Calculated properties

r2SCAN run on TiSnPb2O6 [Fm-3m, No. 225], biaxially strained by +1.5% in the (001) plane finished: electron effective mass = 0.29 electron masses
PET-MAD-S 1.6 (machine-learned potential) run on IrMgRbCl6 [P312, No. 149] (remark: without LO-TO splitting) finished: highest zone-center phonon = 315 cm⁻¹